| Crystal | Symmetry | Theory | Remark | Bulk modulus B [GPa] |
|---|---|---|---|---|
| LiSeSbS | Pm | rev-vdW-DF2 | - | 32 |
| ZrWGe | P-62m | PET-OMAD-S (machine-learned potential) | - | 181 |
| AlBInP₃ | Cm | PBEsol | - | 95 |
| IrTa₇ | I4/mmm | PBEsol | - | 231 |
| half-Heusler BiRhTi | - | PBEsol | - | 139 |
| BCu₂GaSe₄ | I4̄ | PBEsol | - | 84 |
| BaIn₄O₈Sr | Pm | HSE06 | - | 112 |
| ZrNiSi2 | P4/nmm | HSE06 | - | 144 |
| CuMoNb₂Ru₄ | P4/mmm | MACE-MPA-0 (machine-learned potential) | doubtful: it relaxed to a cell whose proportions differ from the given one's by over 8% | 270 |
| Hf₂S₂Se₄Zr | C2/m | PET-OMat-S+D3(BJ) (machine-learned potential) | - | 39 |
| YLaAgCu | F-43m | PET-OMat-S (machine-learned potential) | - | 59 |
| As₂BaMg | P6̄m2 | SevenNet-0 (machine-learned potential) | - | 39 |
| Al₂SiTi | I4/mmm | PBEsol | - | 123 |
| Ag₄BaIn₄Sr₃ | Pm | PBEsol | - | 44 |
| MgHg3S2Se2 | R3m | PBEsol | - | 54 |
| CdMgTe₅Zn₃ | R3m | PET-OMat-S+D3(BJ) (machine-learned potential) | - | 43 |